| formula | space group | system | theory | remark | result |
|---|---|---|---|---|---|
| OH-terminated β-Ga₂O₃(010) with 5.8 terminal OH/nm² plus 5.8 bridging OH/nm² | - | reaction O-Ga(NMe2)2* + H2O → O-Ga(NMe2)(OH)* + HNMe2 (co-reactant's ligand exchange; following O-H* + Ga(NMe2)3 → O-Ga(NMe2)2* + HNMe2; the grafted Ga is bonded to one O and one OH of the surface), 1.37 nm² surface cell | r2SCAN+rVV10 | not checked against measurements | E_ads of the unreacted molecule (negative = bound) -1.00 eV; energy of reaction from isolated reactants to isolated products, at the best site identified -0.58 eV; reaction energy to the adsorbed product state, referenced to the separated reactants, before desorption -0.90 eV |
| tetragonal GeO₂ | - | (N_O + V_O) complex, charge +1, nearly C2v symmetry, local vibrational mode: the only one | r2SCAN meta-GGA | its lab check passed, but had no case like this | harmonic ¹⁴N → ¹⁵N isotope shift for the defect N atom -27.0 cm-1 |
| Mo2C | Pbcn | O migration by the interstitial mechanism, in the fastest direction, along [001], under 1 bar of O2, as if the solution stayed dilute and no compound formed | r2SCAN+rVV10 + harmonic transition-state theory on rescaled r2SCAN geometries and vibrations | not checked against measurements; the lowest interstitial has a host atom off its site, which may take a high barrier to reach; in the undisturbed crystal it would dissolve less, bind to vacancies more strongly and perhaps move faster; reaching this path from the most stable site may cost more | log₁₀[Φ/(atoms m⁻¹ s⁻¹)] at 800 °C 15.8 |
| bare (101̄0) surface of GaN | - | ordered monolayer of the carboxylic acid C12H24O3 (R-COOH → RCOO* + H*, R = 11-hydroxyundecyl, H* on a surface anion), grafting density 2.43 molecules/nm², 2 per simulation cell | optB88-vdW on rev-vdW-DF2 geometries | not checked against measurements | SAM formation energy per molecule vs the unfunctionalized surface and gas-phase precursor (negative if exothermic) -4.74 eV |
| a 4-atom Cu cluster on Si(100)-(2×1), with one OH and one H on each dimer, and every OH on the same side of the row | - | - | r2SCAN+rVV10 | this method missed its lab check; reactions weren't searched for, so a lower one may exist | energy of the surface-bond-breaking configuration relative to the lowest-energy intact configuration -1.17 eV |
| fivefold site on the (100) surface of ScF₃ | - | ligand transfer F* + AlCl2(CH3) → Cl* + AlFCl(CH3), which hands Cl to a top Sc atom (originally bonded to 5 F), 1.62 nm² surface cell | RPBE//r2SCAN+rVV10 | not checked against measurements | adsorption energy E_ads prior to reaction, with negative values for exothermic adsorption -1.26 eV; overall reaction energy, separated reactants to separated products 0.10 eV |
| monoclinic ZrO2 | P21/c | Sb on Zr's site, net spin 0 μB at charge +1 and 1 μB at charge 0 | r2SCAN meta-GGA | one charge is never the lowest (negative U); such energies were too low in their lab check | vertical transition energy for radiative electron capture, initial charge state +1 0.19 eV; vertical defect-to-conduction-band transition energy, initial charge 0 2.66 eV |
| NbSi₂ | No. 180 | O at a vacancy trap on the Si sublattice, O in 1-fold Si coordination | r2SCAN meta-GGA | rough, from a coarse k-mesh | relaxation volume 0.2 Å3 |
| non-crystalline In–Ga–Zn oxide with [In]:[Ga]:[Zn] = 1:3:2 | - | O vacancy holding one H (charge 0; as H on metal; the missing O was bonded to 2 Ga and 1 Zn; nearest metals Ga at 2.0 Å, Zn at 2.0 Å, Ga at 2.1 Å, Ga at 3.4 Å and Zn at 3.9 Å) | r2SCAN meta-GGA | not checked against measurements; a learned potential made the glass; this form is never the stable one in HSE06 | In, Ga and H hyperfine-induced ESR width (SD of the full spectrum about its centre) 158.1 mT; overall ESR hyperfine broadening from In, Ga and H nuclei (standard deviation σ, single dominant nucleus excluded) 21.7 mT; spin participation number divided by the number of atoms in the cell (N ≈ 170) 0.018 |
| reaction Rh(MeCp)(chd)* → Rh(chd)* + (MeCp)* on Rh(111) precovered with 5.7 NH per nm² | - | 1.57 nm² cell, chd: 1,3-cyclohexadiene | optB88-vdW//rev-vdW-DF2 | the same calculation in rev-vdW-DF2 missed its lab check on clean surfaces' barriers; the barrier may be far too high, as the path may not begin at the reactant's lowest pose; DFT didn't follow the whole path | activation energy from the adsorbed reactant 1.42 eV; E_TS − E(gas-phase reactant) 0.38 eV |
| α-Al₂O₃ | - | (Ca_Al + N_O) complex, charge 0, atom: N with 1 O at 1.60 Å, 3 Al at 1.87 to 1.93 Å and 1 Ca at 2.21 Å, part of the defect | PBEsol ΔSCF on r2SCAN geometries | such values missed their lab check | N 1s XPS chemical shift vs. N on the O site (q = -1) 3.89 eV |
| bare Cu2O(111) | - | Mo atom (bonded to 6 C, and to 2 Cu of the surface) of intact adsorbed Mo(CO)6, coverage 0.81 per nm² | HSE06 ΔSCF on r2SCAN+rVV10 geometries | its lab check passed, but had no case like this; another termination may be more stable; the surface is metastable, as it has a lower form; partly dissociated, with a bond stretched by over 18%; includes a rearrangement of the slab; its calibration, in a metal, may not carry over; a bond of the surface opens; less sure, as electrons probably drifted into a level that the hole pulls down; less sure for a transition metal in a compound | Mo 3d5/2 core-level binding energy (CLBE, from the surface's pre-adsorption vacuum level, aligned to one measured peak) 234.12 eV |
| MgO | Fm-3m | Ti on Mg's site next to interstitial H, charge 0, spin 1/2, about Cs symmetry, nucleus: O with 1 H at 2.01 Å, 5 Mg at 2.01 to 2.26 Å and 1 Ti at 2.15 Å, 2.15 Å from the atom with the most spin, mean of 2 alike | PBEsol on HSE06 geometries | - | ¹⁷O hyperfine coupling (A_xx + A_yy + A_zz)/3 4.56 MHz; ¹⁷O anisotropic hfi parameter (A∥ − a)/2 -3.21 MHz; C_Q(¹⁷O) 1.71 MHz; atomic spin population (Voronoi partitioning) 0.015 electrons |
| OsSi | No. 221 | freestanding (110) thin film (t = 1.25 nm), 6-atomic-layer film with current flowing along [11̄0] at 300 K | PBEsol on rescaled r2SCAN geometries | not checked against measurements | ballistic conductance divided by width (G_b/W) 7.66 G₀/nm; ballistic conductance per unit area 0.476 ×10¹⁵ S/m²; bulk-normalized ballistic conductance per area 1.01; relative conductivity σ/σ_bulk (constant-τ approximation, same τ for both) 0.473 |
| the (0001) twin boundary in WC-type TaN | - | pulled along its normal at 0 K with the lateral lattice held, 16-site bicrystal 2.9 Å across at its narrowest with boundaries 11 Å apart, 520 eV cutoff, strain counted from the clean bicrystal's length | r2SCAN meta-GGA | - | distance between the N-Ta neighbours that the load stretches most (at 0% strain) 2.21 Å; maximum void radius (center to nearest nucleus) at 0% strain 1.8 Å |
| α-cristobalite SiO2(101) with 4.9 single silanols per nm² | - | band of the Si-O stretch of OH bonded to Si (mixed with the motion of the slab's own bonds; 2 modes per cell) at the reacting site after the step O-H* + BCl3 → O-BCl2* + HCl, 1.6 nm² cell | GGA-PBEsol | the product may have lower forms | average interatomic distance in the bonds that stretch 1.630 Å |
| gaseous MoCp(OH)2 | - | name: (cyclopentadienyl)dihydroxomolybdenum | G0W0@ωB97X-D3(BJ)//ωB97X-D3(BJ) | not checked against measurements; a ground state's spin is unsure | vertical ionization energy from occupied level 1 (counted from the HOMO, degenerate levels as one) 6.3 eV; vertical ionization energy from occupied level 2 (counted from the HOMO, degenerate levels as one) 6.7 eV; vertical ionization energy from occupied level 3 (counted from the HOMO, degenerate levels as one) 6.8 eV; vertical ionization energy from occupied level 4 (counted from the HOMO, degenerate levels as one) 9.5 eV; vertical ionization energy from occupied level 5 (counted from the HOMO, degenerate levels as one) 9.8 eV; vertical ionization energy from occupied level 6 (counted from the HOMO, degenerate levels as one) 10.9 eV |
| amorphous In-Ga oxide (In:Ga = 1:1) | - | O atom (bonded to 3 In and 1 Ga at 1.88 to 2.35 Å), defect-free, quenched sample 6 | LAK on r2SCAN geometries | such values missed their lab check; a learned potential made the glass | ¹⁷O QCC (C_Q) 2.38 MHz |
| monoclinic HfO₂ | No. 14 | Be_Hf center, charge 0, atom: Be with 3 O at 1.54 to 1.62 Å and 1 Hf at 2.78 Å, part of the defect | r2SCAN meta-GGA | metastable, as the same atoms form a lower defect | Be Bader charge q (ground state) 1.73 e |
| H_O in a-InHfO (In:Hf = 5:1) | - | - | r2SCAN meta-GGA | a learned potential made the glass; not checked against measurements; leaves out levels buried in the valence band; some of its traps are shallow in r2SCAN, and may ionise in a larger cell | standard deviation over sites of the occupied Kohn-Sham defect level, charge -1 0.34 eV |
| H at an interstitial site in amorphous In-Si-Zn oxide (In:Si:Zn = 3:1:2 at. ratio) | - | - | HISS | a learned potential made the glass; leaves out levels buried in the valence band | site-to-site standard deviation of the filled Kohn-Sham H level, q = -1 0.36 eV |
| an O vacancy with added F near the interface of monoclinic HfO2(001) on amorphous SiO2 | - | 6.2 Å into the amorphous SiO2 from interface 1 | HISS | one site in one model; a metastable level in HSE06; the same calculation in HSE06 missed its lab check | height of the +1/0 charge-state transition level above the valence band maximum of monoclinic HfO₂ 5.26 eV; height of the 0/-1 charge-state transition level above the valence band maximum of monoclinic HfO₂ 5.05 eV |
| vapor-phase oxidative addition (OA) step RhCl₃ + HBr → RhHBrCl₃ | - | - | ωB97X-D3(BJ) | a ground state's spin is unsure; a species has a lower, rearranged form | S(products) − S(reactants) at 298 K and 1 bar -127.8 J/(mol K); zero-point energy correction to the reaction enthalpy 7.8 kJ mol⁻¹ |
| anatase O₂Ti | - | Mn_Ti center, charge state 0, S = 3/2, approximately D_2d symmetry | HSE06 hybrid DFT | - | spin population summed over all Mn atoms 2.92 electrons; spin population summed over all O atoms 0.04 electrons; spin population summed over all Ti atoms 0.05 electrons |